Simulation summary

| Formula | Space group | Theory | Mean separation ⟨d⟩ between sodium and its 15 closest neighbors [Å] | Mean separation ⟨d⟩ between potassium and its 15 closest neighbors [Å] |
|---|---|---|---|---|
| ordered K0.5Na1.5CuAs | Pm, No. 6 | HSE06 | 3.430 | 3.446 |